{"compound": "Ta2MoO8", "space_group": "Cm, no. 8", "method": "DFT-r2SCAN", "mean atomic volume [Å3/atom]": 13.8}
{"compound": "FeP2O7", "space_group": "P21", "method": "DFT-r2SCAN", "formation energy from the elements [eV/atom]": -2.00}